Simulation summary

SevenNet-0 (machine-learned potential) run on Co8P8Te5Se3 in P1 finished: mean atomic volume = 16.0 Å³ per atom
HISS run on KNaCu2Te2 in P-3m1, (11-20) surface, 8.8 Å film finished: CBM depth below vacuum = 2.26 eV
HISS run on MnPdS2 in R-3m, (10-10) slab, 5.4 Å film (remark: doubtful: this k-mesh is coarse for a metal) finished: E_vac − E_F = 5.63 eV
r2SCAN meta-GGA run on Mg2Ni4C in I4_1/amd, (001) slab, 5.6 Å film finished: γ_surf = 1.54 J m-2
HSE06 hybrid DFT run on TiTa5Al2C4 in P-3m1 finished: mean density of states in a window of roughly ±0.4 eV centred on E_F = 0.190 states/eV per atom
PET-OMat-S (machine-learned potential) run on Ti2Ta2Pt4Al3Cu5 in Fmm2 finished: Hill shear modulus = 47.99 GPa, Hill Young's modulus E_H = 130.9 GPa, highest zone-center phonon frequency of the computed cell = 355.9 1/cm, VRH Poisson's ratio = 0.364, longitudinal acoustic velocity (polycrystalline average) = 4.409 km s⁻¹, polycrystalline transverse sound velocity = 2.039 km s⁻¹
GGA-PBEsol run on IrPd2Zn5 in I4/mmm, neutral iridium-site vacancy, 32-atom cell finished: mean density of states in a window of roughly ±0.4 eV centred on E_F = 0.304 states/eV per atom
mBEEF run on YNiSiN in P4/nmm, (100) surface, 9.0 Å film finished: E_vac − E_F = 3.68 eV
r2SCAN meta-GGA run on Ni, arsenic substitutional, 1 in 27 (remark: doubtful: it includes the strain energy of another functional's geometry) finished: substitution energy = -0.39 eV
GGA-PBEsol run on MgCdZnSe3 in Imm2, (010) slab, 6.2 Å film finished: valence band maximum below the vacuum level = 5.66 eV
r2SCAN meta-GGA run on FePtPd3Ni3 in P-4m2, neutral platinum-on-palladium antisite defect (next to 2 Fe, 6 Ni, 2 Pd and 2 Pt), 32-atom cell finished: mean density of states in a window of roughly ±0.4 eV centred on E_F = 0.917 states/eV per atom, near-E_F spin polarization = -64.64 %, total magnetization of the cell = 28.29 Bohr magnetons, max. atomic spin moment m_s = 3.437 Bohr magnetons
HSE06 hybrid DFT run on Ga4Te2SeS, nanosheet finished: calculated largest spacing between adjacent energy levels near the Fermi level = 2.304 eV, calculated electronic gap between occupied and empty levels = 2.304 eV
HSE06 hybrid DFT run on Sr4Ag in I4/m, (001) slab, 6.0 Å film (remark: doubtful: it includes the strain energy of another functional's geometry) finished: γ_surf = 0.44 J m-2
vdW-DF-C09 run on Hf2Nb3TiC6 in C2/m, (100) slab, 9.5 Å film finished: E_vac − E_F = 3.42 eV
r2SCAN meta-GGA run on Cr2TiO4 in Fddd, neutral interstitial oxygen, 28-atom cell finished: total magnetization of the cell = 0.000 Bohr magnetons, max. atomic spin moment m_s = 3.089 Bohr magnetons
SevenNet-0 (machine-learned potential) run on CaAs2 in P2_1/m (remark: doubtful: it relaxed to a cell whose proportions differ from the given one's by over 8%) finished: compression modulus = 41 GPa